Crystal; Space group; Method; Remark; Energy relative to the composition-weighted average of KZn4AsO3 and KMg4AsO3 in their P-6m2 forms [meV atom⁻¹]
Zn2Mg2KAsO3; Amm2; LDA; doubtful: it includes the strain energy of another functional's geometry; -39.66
KMg3ZnAsO3; Amm2; WC; doubtful: the cell and its end members may not have kept one structure; -22.96